Calculated properties

HSE06 predicts that Al substituting for Ni (Al_Ni) in RuNi₂Ga₃ (P4/mmm) (1-in-8 replacement) has an average DOS within approximately ±0.4 eV of the Fermi level of 0.273 states/eV per atom.
r2SCAN+rVV10 predicts that Mn substituting for Ru (Mn_Ru) in ordered RuCl₂.₅I₀.₅ (Amm2) (1-in-8 replacement) has an average DOS within approximately ±0.4 eV of the Fermi level of 0.572 states/eV per atom, a spin polarization near EF of 35.27 % and a largest on-site spin moment of 4.133 μ_B.
r2SCAN gives Ga substituting for Sn (Ga_Sn) (next to 6 Nb and 6 Sn) in TiNbCSn (P-6m2) (1-in-8 replacement) an average DOS within approximately ±0.4 eV of the Fermi level of 0.481 states/eV per atom.
r2SCAN gives Mn substituting for Ir (Mn_Ir) in BaIrNiSi₂ (I-4m2) (1-in-5 replacement) an average DOS within approximately ±0.4 eV of the Fermi level of 0.435 states/eV per atom.
r2SCAN+rVV10 predicts that Ca2FeN2 (C2/m) (remark: not the ground state; doubtful: the run may have ended in a false, metastable or unconverged electronic or spin state) has an average DOS within approximately ±0.4 eV of the Fermi level of 0.239 states/eV per atom, a spin polarization near EF of -31.11 % and a largest on-site spin moment of 1.729 μ_B.
BLYP gives Nb substituting for Au in A15 Ta3Au (Pm-3n) (1 in 8) an average DOS within approximately ±0.4 eV of the Fermi level of 1.028 states/eV per atom.
vdW-DF3-opt1 predicts that Ta substituting for Ti (Ta_Ti) in TiNi₂ZnAl₄ (I4/mmm) (1-in-4 replacement) has an average DOS within approximately ±0.4 eV of the Fermi level of 0.390 states/eV per atom.
HSE12s gives a neutral native Mg interstitial (Mgᵢ) in MgAu₈Al₂ (P-1) (supercell of 33 atoms) an average DOS within approximately ±0.4 eV of the Fermi level of 0.196 states/eV per atom.
PBEsol gives a neutral B interstitial in HfPdZn4 (P6/mmm) (36-atom cell) an average DOS within approximately ±0.4 eV of the Fermi level of 0.332 states/eV per atom.
r2SCAN+SOC predicts that Sn substituting for Mg (next to 4 Mg and 12 Zn) in Mg3TiZn8 (P3m1) (1 in 9) has an average DOS within approximately ±0.4 eV of the Fermi level of 0.471 states/eV per atom.
AM05 predicts that Ca2CoNaN (P4/mmm) has an average DOS within approximately ±0.4 eV of the Fermi level of 0.532 states/eV per atom.
WC gives Cd4Pt4SiGe3 (Pm) an average DOS within approximately ±0.4 eV of the Fermi level of 0.331 states/eV per atom.
LAK predicts that a neutral Zn-site vacancy (V_Zn) in Mg₂YPd₄Zn (R-3m) (supercell of 32 atoms) has an average DOS within approximately ±0.4 eV of the Fermi level of 0.406 states/eV per atom.
AM05 predicts that Cs₂Fe₄Sb₃P (Amm2) has an average DOS within approximately ±0.4 eV of the Fermi level of 0.814 states/eV per atom, a spin polarization near EF of -50.16 % and a largest on-site spin moment of 0.923 μ_B.
r2SCAN+rVV10 predicts that Cu substituting for Ni (Cu_Ni) (next to 8 Al, 4 Ir, 1 Ni and 1 Pt) in IrPtNi₂Al₄ (Cm) (1-in-8 replacement) has an average DOS within approximately ±0.4 eV of the Fermi level of 0.394 states/eV per atom.
r2SCAN predicts that Lu12AsPS8 (Amm2) has an average DOS within approximately ±0.4 eV of the Fermi level of 0.473 states/eV per atom.
MS0 predicts that SnPb₃O₈ (Pm) has an average DOS within approximately ±0.4 eV of the Fermi level of 0.477 states/eV per atom.
r2SCAN gives Na substituting for Sc in CrB-type ScSi (Cmcm) (1 in 14) an average DOS within approximately ±0.4 eV of the Fermi level of 0.481 states/eV per atom.
HISS predicts that VMo₃Ge₅Si₃ (Pm) has an average DOS within approximately ±0.4 eV of the Fermi level of 0.194 states/eV per atom.
PBEsol predicts that a neutral Al-site vacancy (V_Al) (site 2 of 2) in Ba₂Al₃ (P-1) (supercell of 30 atoms) has an average DOS within approximately ±0.4 eV of the Fermi level of 0.643 states/eV per atom.
AM05 gives Ca2Ta3NbRu6 (I4mm) an average DOS within approximately ±0.4 eV of the Fermi level of 0.591 states/eV per atom.
HSEsol gives a neutral Zr-site vacancy (V_Zr) (site 3 of 3) in Hf₂Zr₅C₇ (R-3m) (supercell of 42 atoms) an average DOS within approximately ±0.4 eV of the Fermi level of 0.221 states/eV per atom.
LDA gives HfGe (Fm-3m) an average DOS within approximately ±0.4 eV of the Fermi level of 0.274 states/eV per atom.
HSEsol predicts that Cl substituting for O (Cl_O) (3-fold site) in BaV₃O₈ (R-3) (1-in-24 replacement) has an average DOS within approximately ±0.4 eV of the Fermi level of 0.000 states/eV per atom, a total spin magnetic moment of the cell of 4 μ_B and a largest on-site spin moment of 1.583 μ_B.
LAK gives Al4AsPSb2 (P2/m) an average DOS within approximately ±0.4 eV of the Fermi level of 0.320 states/eV per atom.
r2SCAN predicts that Ti substituting for W (Ti_W) in WFeCo₂ (P4/mmm) (1-in-8 replacement) has an average DOS within approximately ±0.4 eV of the Fermi level of 0.815 states/eV per atom.
SG4 gives a neutral Al-site vacancy (V_Al) in Ag₅Al₄ (I4/mmm) (supercell of 27 atoms) an average DOS within approximately ±0.4 eV of the Fermi level of 0.325 states/eV per atom.
HSE06 gives Ga substituting for B (Ga_B) (9-fold site) in Ba₂Pd₅B₄ (C2/m) (1-in-12 replacement) an average DOS within approximately ±0.4 eV of the Fermi level of 0.234 states/eV per atom.
HSE06 predicts that RhPdCuIn (F-43m) has an average DOS within approximately ±0.4 eV of the Fermi level of 0.187 states/eV per atom.
rev-vdW-DF2 gives a neutral C-site vacancy (V_C) (site 1 of 2) in ordered Sn₀.₅Ge₆.₅C (Cm) (supercell of 48 atoms) an average DOS within approximately ±0.4 eV of the Fermi level of 0.167 states/eV per atom.
HSE06 gives TiNbGa₆ (P4/mmm) an average DOS within approximately ±0.4 eV of the Fermi level of 0.195 states/eV per atom.
WC predicts that Zr2Co3Si5 (C2/c) has an average DOS within approximately ±0.4 eV of the Fermi level of 0.366 states/eV per atom, a spin polarization near EF of -0.99 % and a largest on-site spin moment of 0.172 μ_B.